DFT results

formula	symmetry	case	theory	remark	conduction-band effective mass [m0]
germanium disulfide	P4_2/nmc	at 1 GPa	r²SCAN	-	0.24
C14H24Si2	C2/m	-	r²SCAN	doubtful	2.49
Ga3BPAs2Sb	P1	-	GGA-PBEsol	doubtful	0.18
lead cadmium selenide (PbCdSe2)	P3m1	at 6 GPa	DFT-LDA	-	0.72